{"compound": "Mo(110), with half a layer of O in threefold hollows (2×1)", "system": "O atom (bonded to N, and to Mo of the surface) of intact adsorbed N2O, coverage 0.89 per nm²", "method": "PBEsol ΔSCF on r2SCAN+rVV10 geometries", "remark": "at best metastable, as a reacted form is lower", "O 1s binding energy (referenced to the Fermi level, calibrated to one measured line) [eV]": 531.06}
{"compound": "clean α-Al2O3(0001)", "system": "O atom (in C2F3O2; bonded to C; accepting an H bond from O) of reacted CF3COOH (split into C2F3O2 (on Al) and H (on O)), coverage 0.73 per nm²", "method": "PBEsol ΔSCF on r2SCAN+rVV10 geometries", "remark": "its lab check passed, but had no case like this; other products may be lower; less sure, as electrons probably drifted into a level that the hole pulls down", "O 1s BE (vs. E_vac of the adsorbate-free surface, one-point calibration to experiment) [eV]": 537.41, "oxygen 1s core-electron binding energy shift (ΔCEBE) from the same level in the substrate [eV]": 1.94}
{"compound": "O-covered Ir(111) (0.25 ML, fcc sites, 2×2)", "system": "surface O atom (bonded to Ir, and to Si of the adsorbate; 0.9 Å above the adsorbate-free surface's top heavy atom) beside reacted SiH(NMe2)3 (rearranged), coverage 0.98 per nm²", "method": "PBEsol ΔSCF on r2SCAN+rVV10 geometries", "remark": "its lab check passed, but had no case like this; other products may be lower", "O 1s binding energy (referenced to the Fermi level, calibrated to one measured line) [eV]": 530.39}
{"compound": "amorphous InGaZnO4 with 6.9 OH groups/nm²", "system": "surface O atom (bonded to H and Ga, and to In of the adsorbate; donating an H bond to O; 0.2 Å below the adsorbate-free surface's top heavy atom) beside intact adsorbed InEt3, coverage 0.86 per nm²", "method": "HSE06 ΔSCF on r2SCAN+rVV10 geometries", "remark": "its lab check passed, but had no case like this; one small patch, and a learned potential made the glass; the surface is metastable, as it has a lower form", "O 1s BE (vs. E_vac of the adsorbate-free surface, one-point calibration to experiment) [eV]": 536.56, "oxygen 1s core-electron binding energy shift (ΔCEBE) from the same level in the substrate [eV]": 2.02}